r²SCAN+rVV10 gives Ni5SbTe2 (I4/mmm) a nearest neighbours (Ni–Te) of 2.48 Å, a nearest neighbours (Ni–Ni) of 2.57 Å and a nearest neighbours (Ni–Sb) of 2.57 Å. r2SCAN predicts that Sr2Mg3Zn4Al intermetallic (P-4m2) has a nearest neighbours (Mg–Zn) of 2.69 Å, a nearest neighbours (Zn–Al) of 2.69 Å and a nearest neighbours (Sr–Zn) of 3.49 Å. r2SCAN predicts that Sc4CoAl intermetallic (F-43m) has a nearest neighbours (Sc–Co) of 2.55 Å, a nearest neighbours (Al–Al) of 2.80 Å and a nearest neighbours (Sc–Al) of 3.00 Å. r2SCAN gives CrRh intermetallic (Pmma) a nearest neighbours (Cr–Rh) of 2.62 Å. r2SCAN predicts that ScPtAs (scandium platinum arsenide) (P-62m) has a nearest neighbours (Pt–As) of 2.50 Å and a nearest neighbours (Sc–As) of 2.74 Å. r²SCAN+U predicts that SrCu2(BO3)2 (I-42m) has a nearest neighbours (B–O) of 1.37 Å, a nearest neighbours (Cu–O) of 1.93 Å and a nearest neighbours (Sr–O) of 2.60 Å. r2SCAN gives NbZnGa intermetallic (Amm2) a nearest neighbours (Zn–Zn) of 2.39 Å, a nearest neighbours (Zn–Ga) of 2.43 Å and a nearest neighbours (Nb–Ga) of 2.89 Å. r2SCAN predicts that Ca2Ga2Sn2O9 (Pbcn) has a nearest neighbours (Ga–O) of 1.82 Å, a nearest neighbours (Sn–O) of 2.02 Å and a nearest neighbours (Ca–O) of 2.29 Å. r2SCAN predicts that Sc4FeIn3 (P4/mmm) has a nearest neighbours (Sc–Fe) of 2.77 Å and a nearest neighbours (Sc–In) of 3.11 Å. r2SCAN predicts that CaIr2Al10 (Cmcm) has a nearest neighbours (Ir–Al) of 2.57 Å, a nearest neighbours (Al–Al) of 2.66 Å and a nearest neighbours (Ca–Al) of 3.14 Å. r2SCAN predicts that PbTa3(PO4)6 (R3) has a nearest neighbours (P–O) of 1.50 Å, a nearest neighbours (Ta–O) of 1.95 Å and a nearest neighbours (Pb–O) of 2.28 Å. r²SCAN+U predicts that Na2Mn2CrO6 (C2) has a nearest neighbours (Mn–O) of 1.87 Å, a nearest neighbours (Cr–O) of 1.98 Å and a nearest neighbours (Na–O) of 2.31 Å. r2SCAN predicts that MnPd4Al5 intermetallic (P4/mmm) has a nearest neighbours (Pd–Al) of 2.63 Å and a nearest neighbours (Mn–Al) of 2.67 Å. r2SCAN gives Ni8GaAs2 (nickel gallium arsenide) (C2/m) a nearest neighbours (Ni–As) of 2.27 Å and a nearest neighbours (Ni–Ga) of 2.45 Å. r²SCAN+rVV10 predicts that La2RhSe (lanthanum rhodium selenide) (Cmcm) has a nearest neighbours (La–Rh) of 2.85 Å and a nearest neighbours (La–Se) of 3.05 Å. r2SCAN predicts that KSO2Cl (P21) has a nearest neighbours (S–O) of 1.46 Å, a nearest neighbours (S–Cl) of 2.52 Å and a nearest neighbours (K–O) of 2.77 Å. r2SCAN predicts that Sr2Au2Ga (C2/c) has a nearest neighbours (Au–Ga) of 2.70 Å and a nearest neighbours (Sr–Au) of 3.23 Å. r2SCAN predicts that Y3ScRh intermetallic (C2/m) has a nearest neighbours (Sc–Rh) of 2.48 Å and a nearest neighbours (Y–Rh) of 2.66 Å. r2SCAN predicts that RaPaO3 (radium protactinium oxide) (Pnma) has a nearest neighbours (Pa–O) of 2.28 Å and a nearest neighbours (Ra–O) of 2.81 Å. r2SCAN gives La2Rh3As (R-3m) a nearest neighbours (Rh–As) of 2.60 Å and a nearest neighbours (La–Rh) of 2.99 Å. r2SCAN gives CePa9O20 (P-1) a nearest neighbours (Pa–O) of 2.32 Å and a nearest neighbours (Ce–O) of 2.45 Å. r2SCAN gives AmClF (P4/nmm) a nearest neighbours (Am–F) of 2.53 Å and a nearest neighbours (Am–Cl) of 3.04 Å. r2SCAN gives Sc6Pb5 intermetallic (Ibam) a nearest neighbours (Sc–Pb) of 2.87 Å. r2SCAN gives LaYPt2Ga2 (P-3m1) a nearest neighbours (Pt–Ga) of 2.57 Å, a nearest neighbours (Y–Ga) of 3.05 Å and a nearest neighbours (La–Pt) of 3.30 Å.